Relaxed structures from a DFT study of the gas-phase protolysis Ru(CH3)Cp(CO)2 + CH3OH → Ru(CH3O)Cp(CO)2 + CH4

They can include metastable forms and fragments. Learned potentials proposed many of the starting structures.

An intermediate (9 C, 12 H, 3 O and 1 Ru atoms, singlet), relaxed in ωB97X-D3(BJ):
25
pbc="F F F"
Ru -0.53 -0.268 -0.396
C -0.137 -1.318 1.917
H 0.833 -1.729 2.216
H -0.274 -1.685 0.852
H -0.967 -1.775 2.471
C -2.56 0.481 0.275
H -3.012 0.21 1.231
C -1.675 1.583 0.067
H -1.371 2.323 0.805
C -1.264 1.541 -1.305
H -0.568 2.23 -1.782
C -1.904 0.416 -1.919
H -1.806 0.129 -2.965
C -2.736 -0.23 -0.941
H -3.375 -1.097 -1.101
C 0.274 -1.527 -1.516
O 0.728 -2.261 -2.273
C 1.327 0.557 -0.169
O 1.657 1.694 -0.432
C 3.557 0.224 0.584
H 4.159 -0.594 1.002
H 3.525 1.07 1.287
H 3.997 0.574 -0.362
O 2.249 -0.313 0.369
H -0.126 -0.235 2.084
